ScHf2Ge3 [Pnma]; DFT-r2SCAN; shear modulus 56 GPa; Young's modulus 146 GPa